r2SCANh predicts that TlBi7Ga15IrO36 (P1, triclinic) has a formation energy of -1.7 eV per atom.
r2SCANh predicts that Ag15Al8B8Se32Br (P2) has a formation energy of -0.4 eV per atom.
DFT (r2SCAN) gives intermetallic Ag5Al (P-62m, hexagonal) a formation energy of 0.0 eV per atom.
r2SCAN+rVV10 predicts that CsBaTa3Ru8In2Sn5 (Pmmm) has a formation energy of -0.3 eV per atom.